We ran HSE on a neutral C vacancy (Vac_C) in rhombohedral NbV2C2 (No. 166) (35 atoms per supercell, pure elements as reference) (remark: doubtful: it includes the strain energy of another functional's geometry) and found that its formation energy is 1.47 eV. When a neutral Fe vacancy (site 2 of 2) in LiFeO3 (P1) (30-atom cell, from the pure elements) is calculated with GGA-PBEsol (remark: not the ground state), the formation energy is 8.09 eV. When the neutral Hg self-interstitial (Hg_i) in orthorhombic CdHg2Te3 (No. 25) (24 atoms per supercell, pure elements as reference) is calculated with r2SCAN+SOC (remark: doubtful: it includes the strain energy of another functional's geometry), the formation energy is 1.37 eV. We ran GGA-PBEsol on a neutral N vacancy (VN) (next to 4 Ge) in rhombohedral HfGe4SiN8 (No. 160) (28 atoms per supercell, pure elements as reference) and found that its formation energy is 2.57 eV. When a neutral Ga vacancy in GaAlBN3 (P21) (36-atom cell, from the pure elements) is calculated with GGA-PBEsol (remark: doubtful: the cell isn't fully relaxed), the formation energy is 6.31 eV. We ran PET-OMat-S (machine-learned potential) on neutral antisite Cu on the Pd sublattice (CuPd) (next to 2 Cu, 8 Pd and 2 Zn) in orthorhombic Pd6CuZn2 (No. 69) (27 atoms per supercell, pure elements as reference) and found that its formation energy is 0.21 eV. When the neutral Sr self-interstitial (Sr_i) in tetragonal Sr2AuAl7 (No. 99) (40 atoms per supercell, pure elements as reference) is calculated with OFR2 (remark: doubtful: it includes the strain energy of another functional's geometry), the formation energy is 3.32 eV. When a neutral O vacancy (VO) (site 1 of 3) in monoclinic La6CO5 (No. 12) (36 atoms per supercell, pure elements as reference) is calculated with HSE (remark: doubtful: it includes the strain energy of another functional's geometry), the formation energy is 6.31 eV. We ran optB88-vdW on a neutral N vacancy (VN) (next to 2 N, 3 Ti and 3 Zr) in trigonal HfZr2TiN4 (No. 156) (32 atoms per supercell, pure elements as reference) (remark: doubtful: it includes the strain energy of another functional's geometry) and found that its formation energy is 3.47 eV. When neutral antisite P on the Ga sublattice (PGa) (site 7 of 7) in monoclinic Ga7P2As4Sb (No. 8) (42 atoms per supercell, pure elements as reference) is calculated with MACE-MPA-0 (machine-learned potential), the formation energy is 2.16 eV. We ran rVV10 on a neutral C vacancy (VC) (site 4 of 4) in triclinic AgC4NH3I (No. 2) (60 atoms per supercell, pure elements as reference) and found that its formation energy is 3.25 eV. When a neutral Cu interstitial in P (Amm2) (24-atom cell, from the pure elements) is calculated with rVV10, the formation energy is 0.23 eV. When neutral antisite Ir on the Nb sublattice (IrNb) (12-fold site) in triclinic Nb4Ru5Ir (No. 2) (30 atoms per supercell, pure elements as reference) is calculated with BEEF-vdW (remark: doubtful: it includes the strain energy of another functional's geometry), the formation energy is 0.56 eV. When neutral antisite Si on the Ge sublattice (SiGe) (site 1 of 3) in tetragonal ordered Ge0.625Si0.375 (No. 115) (germanium-rich, 32 atoms/cell) is calculated with BEEF-vdW (remark: doubtful: it includes the strain energy of another functional's geometry), the formation energy is -0.16 eV. When neutral antisite Rh on the Si sublattice (RhSi) in tetragonal ZrRh5Si (No. 123) (28 atoms per supercell, pure elements as reference) is calculated with PET-OMat-S (machine-learned potential), the formation energy is 3.74 eV. We ran GGA-PBEsol on a neutral Ni vacancy (10-fold site) in Ni8Sn2Sb (Immm) (33-atom cell, from the pure elements) and found that its formation energy is 0.56 eV.